Relaxed structures from a DFT study of an extra Cl atom in amorphous Al60Ti40

They can include metastable forms, forms that only their symmetry keeps from distorting, and reference structures, such as a clean host or a free molecule. Many lattices were held, and may come from another functional. Learned potentials proposed many of the starting structures, and made any amorphous part.

A cell of the glass with one added Cl atom (60 Al, 1 Cl and 40 Ti atoms), relaxed in r2SCAN:
101
Lattice="11.991 -0.2437 -0.1009 -0.2432 12.0765 0.072 -0.0909 0.0735 11.3782" pbc="T T T"
Ti 5.181 1.421 0.101
Al 0.592 5.85 0.145
Ti 10.757 9.853 0.633
Al 0.958 3.066 0.716
Al 7.915 9.699 0.743
Ti 2.765 7.466 1.009
Al 5.383 10.835 1.23
Al 3.112 0.111 1.332
Al 8.394 6.751 1.336
Al 1.374 9.742 1.329
Ti 5.77 8.008 1.354
Ti 0.26 0.476 1.604
Al 8.399 4.21 1.567
Ti 11.359 7.316 1.659
Al 7.518 0.762 1.808
Al 4.535 5.506 1.829
Al 6.016 3.175 1.865
Al 11.005 4.582 1.946
Ti 10.051 2.028 2.001
Ti 3.262 2.734 2.372
Al 9.468 11.408 2.502
Ti 1.92 5.25 2.575
Al 9.386 8.647 2.946
Al 3.641 9.883 2.999
Al 0.499 2.816 3.142
Ti 5.132 0.47 3.311
Al -0.204 10.289 3.319
Al 1.472 7.935 3.369
Ti 6.66 5.574 3.477
Ti 7.039 10.396 3.521
Al 2.063 0.619 3.731
Al 8.32 3.272 3.815
Al 9.364 5.978 3.831
Ti 4.058 7.314 3.819
Cl 6.344 8.075 3.776
Al 11.238 0.674 4.329
Al -0.038 5.904 4.305
Ti 8.456 0.598 4.444
Al 6.009 2.829 4.475
Al 4.106 4.662 4.462
Ti 10.602 3.495 4.867
Ti 11.299 8.093 4.947
Al 9.622 10.253 4.943
Ti 1.676 3.774 5.205
Ti 3.676 2.059 5.382
Ti 5.16 9.423 5.508
Al 2.182 6.49 5.573
Ti 8.163 7.834 5.575
Al 2.401 9.125 5.562
Al 3.423 11.539 5.618
Ti 6.084 0.575 6.02
Al 5.548 6.425 6.024
Al 0.04 10.606 6.034
Ti 7.866 4.839 6.082
Al 1.463 0.781 6.413
Al 10.215 6.111 6.37
Al 7.683 10.506 6.424
Al 8.54 2.25 6.566
Al 11.722 2.33 6.783
Ti 10.401 0.005 6.911
Al 5.511 3.367 6.971
Al 0.511 5.1 7.126
Ti 10.162 8.81 7.396
Ti 3.328 5.051 7.539
Ti 3.716 7.751 7.575
Al 0.804 8.15 7.553
Al 2.167 2.765 7.83
Al 6.47 8.465 7.813
Al 3.954 10.277 7.874
Ti 4.054 0.967 7.974
Ti 10.144 3.896 8.189
Ti 1.411 10.83 8.313
Al 6.192 11.231 8.325
Ti 8.53 6.492 8.362
Al 5.828 5.802 8.483
Al 6.471 1.672 8.82
Al 7.639 4.004 8.797
Al 9.117 1.145 8.949
Al 11.19 6.281 8.921
Ti 0.111 1.326 9.155
Al 10.852 10.595 9.246
Ti 8.312 9.923 9.361
Al 1.995 6.539 9.476
Al 4.713 3.443 9.551
Al 0.693 4.027 9.594
Al 2.846 9.096 10.074
Al 3.65 11.527 10.235
Ti 5.463 9.552 10.261
Ti 2.539 1.799 10.407
Al 4.455 6.896 10.432
Al 7.157 7.535 10.402
Ti 0.332 8.621 10.398
Al 9.74 7.894 10.496
Al 10.507 2.617 10.707
Al 6.964 11.943 10.702
Ti 9.459 5.137 10.767
Al 0.848 11.445 10.818
Ti 7.819 2.495 11.01
Ti 9.826 0.092 11.233
Ti 6.468 5.069 11.232
Ti 2.946 4.603 11.286
